Crystal; Space group; Case; Functional; Result
NaAlSe2; I-42d; -0.8% uniaxial strain along [110]; hybrid DFT (HSE06); "theoretical lowest direct bandgap 3.712 eV; hole effective mass (harmonic mean over directions) 0.620 m₀; E_strain 0.104 meV per atom; uniaxial stress σ (positive in tension) -0.155 GPa"
ordered In0.375Ga0.625Sb0.625As0.375; Pmm2, no. 25; +0.5% equibiaxial strain in (100); hybrid DFT (HSE06); theoretical lowest direct bandgap 0.243 eV
C4H7BrINS2; Cc, no. 9; -; PBEsol+D3(BJ); theoretical lowest direct bandgap 2.284 eV
MgSnP2O8; C2/m, no. 12; -1% equibiaxial strain in (010); hybrid DFT (HSE06); theoretical lowest direct bandgap 5.030 eV
ordered Y2Se0.5Te2.5; C2/m, no. 12; +2.4% equibiaxial strain in (010), other strain components zero; hybrid DFT (HSE06); "theoretical lowest direct bandgap 0.546 eV; E_strain 9.017 meV per atom; average in-plane stress (σ_xx + σ_yy)/2 (tensile > 0) 1.674 GPa"
Ba6ZrO8; Fm-3m, no. 225; -; DFT (r2SCAN); theoretical lowest direct bandgap 3.029 eV
Mg3ZnHg2S4Se2; P1, no. 1; -; DFT (PBEsol); theoretical lowest direct bandgap 1.437 eV
ordered ZnSe0.2Te0.8; Cm, no. 8; +1% uniaxial deformation along [001]; hybrid DFT (HSE06); theoretical lowest direct bandgap 2.057 eV
ordered Cd0.125Hg0.125Zn0.75Te; Cm, no. 8; +3% uniaxial deformation along [010]; PBEsol0; theoretical lowest direct bandgap 1.911 eV
K2NaP; P63/mmc, no. 194; -; DFT (PBEsol); theoretical lowest direct bandgap 0.432 eV
CdAl4As2P2S; Pm, no. 6; +0.75% equibiaxial strain in (001); HSEsol; theoretical lowest direct bandgap 2.270 eV
Ga2AlB2P5; R3m, no. 160; +2% uniaxial deformation along [0001]; hybrid DFT (HSE06); theoretical lowest direct bandgap 1.736 eV